DFT results

Task: estimate the PBEsol result for MnCN2 in P-6m2, #187.
Answer: c44 13.47 GPa, highest zone-center phonon frequency of the computed cell 2175 cm^-1, largest single-site spin moment (m_max) 4.144 μB, VRH Poisson's ratio 0.354, longitudinal sound velocity vl (polycrystalline) 6.293 km/s and transverse elastic wave velocity in the polycrystal 2.990 km/s

Q: What does PBEsol give for BaTl2Te4 in P4/nbm?
A: The c44 is 4.81 GPa, the VRH Poisson's ratio is 0.327, the longitudinal sound velocity vl (polycrystalline) is 2.153 km/s, the transverse elastic wave velocity in the polycrystal is 1.092 km/s and the θD^el is 109.8 K.